Simulation summary

| Formula | Symmetry | Functional | a-axis lattice constant [Å] | b-axis length [Å] | c-axis length [Å] | Mass density [g/cm³] | Mean NN distance [Å] | Mean interatomic distance between tin and its 4 nearest neighbouring atoms [Å] |
|---|---|---|---|---|---|---|---|---|
| monoclinic SnSi₄C | Cm | r²SCAN | 6.406 | 3.723 | 9.419 | 3.593 | 2.188 | 2.500 |